Computed values

| Crystal | Space group | Case | Functional | Result |
|---|---|---|---|---|
| SnSi3C4 | P-43m, #215 | +1% uniaxial strain along [111] | PBE | volume 11.9 Å³ per atom |
| Al6Co2Ir | P4/mmm, #123 | at 4 GPa | PBE | lattice constant a 4.131 Å; lattice constant c 8.066 Å; density 5.694 g/cm³; mean distance to the nearest neighbour 2.451 Å; mean distance from the Ir site to its 10 nearest neighbours 2.554 Å |